Calculated properties

a-SiO_x with x = 1.75 (simulation cell: Si₄₀O₇₀), reaction Si-Si + HCl → Si-Cl + H-Si of one molecule with one Si-Si bond, attack at Si bearing 3 O and 1 Si, leaving Si bearing 3 O and 1 Si at 105°, 112° and 116° to the reacting bond, one 2.35 Å bond chosen for low transition-state energy by transition-state theory on r2SCAN+rVV10 (remark: not checked against measurements; the glass is a bond-switching model; other bonds change too; no tunnelling or back reaction) -> log10 of the prefactor in s⁻¹ (including the zero-point term, 900 °C) 12.4
organosilicate glass (SiCOH) with one methyl group to three Si (modelled as Si30C10O55H30), reaction Si-CH3 + CH3OH → Si-OCH3 + CH4 of one molecule with one Si-CH3 bond, at one 1.83 Å bond picked as typical, with the attacked Si bonded to O at 1.61, O at 1.63, O at 1.65 and C at 1.83 Å, and the leaving C to 3 H and 1 Si at angles of 110°, 111° and 112° to the bond by transition-state theory on r2SCAN+rVV10 (remark: not checked against measurements; the glass is a bond-switching model; no tunnelling or back reaction) -> log10 of the prefactor in s⁻¹ (including the zero-point term, 900 °C) 11.0
amorphous GeSe, reaction Ge-Ge + H2 → Ge-H + H-Ge of one molecule with one Ge-Ge bond, at one 2.5 Å bond picked for a low product, with the attacked Ge bonded to 3 Se and 1 Ge, and the leaving Ge to 4 Ge at angles of 82°, 107° and 112° to the bond by transition-state theory on r2SCAN+rVV10 (remark: not checked against measurements; a learned potential made the glass; no tunnelling or back reaction) -> log10 of the prefactor in s⁻¹ (including the zero-point term, 900 °C) 12.5
amorphous phase of MgSiO₃, reaction Mg-O + NH3 → Mg-NH2 + H-O of one molecule with one Mg-O bond, one representative site: d(Mg–O) = 1.96 Å, attacked Mg neighbors 4 O, leaving O neighbors 1 Si + 3 Mg, ∠Mg–O–X = 90°, 95°, 156° from this bond by transition-state theory on r2SCAN+rVV10 (remark: not checked against measurements; a learned potential made the glass; other bonds change too; the attacked bond doesn't fully break; no tunnelling or back reaction) -> log10 of the prefactor in s⁻¹ (including the zero-point term, 25 °C) 14.5, log10 of the prefactor in s⁻¹ (including the zero-point term, 400 °C) 14.1, log10 of the prefactor in s⁻¹ (including the zero-point term, 900 °C) 14.0
amorphous GeO2, reaction Ge-O + CH3OH → Ge-OCH3 + H-O of one molecule with one Ge-O bond, at one 1.76 Å bond picked as typical, with the attacked Ge bonded to 4 O, and the leaving O to 2 Ge at an angle of 126° to the bond by transition-state theory on r2SCAN+rVV10 (remark: not checked against measurements; a learned potential made the glass; the attacked bond doesn't fully break; no tunnelling or back reaction) -> log10 of the prefactor in s⁻¹ (including the zero-point term, 25 °C) 15.0, log10 of the rate constant in s⁻¹ (once the molecule is beside the bond, 400 °C) 2.4, log10 of the rate per bond in s⁻¹ (in equilibrium with the gas at 1 bar, 400 °C) -2.4, log10 of the prefactor in s⁻¹ (including the zero-point term, 400 °C) 13.8, log10 of the rate constant in s⁻¹ (once the molecule is beside the bond, 900 °C) 6.9, log10 of the rate per bond in s⁻¹ (in equilibrium with the gas at 1 bar, 900 °C) 0.2
organosilicate glass (SiCOH) with CH2 as a quarter of its bridges (modelled as Si32C16O48H32), reaction Si-C + HBr → Si-Br + H-C of one molecule with one Si-C bond, at one 1.87 Å bond picked for a low transition state, with the attacked Si bonded to 2 O and 2 C, and the leaving C to 2 H and 2 Si at angles of 109°, 110° and 111° to the bond by transition-state theory on r2SCAN+rVV10 (remark: not checked against measurements; the glass is a bond-switching model; the highest of 2 saddles; rough, as the saddle's unstable mode wasn't resolved; no tunnelling or back reaction) -> log10 of the prefactor in s⁻¹ (including the zero-point term, 900 °C) 12.7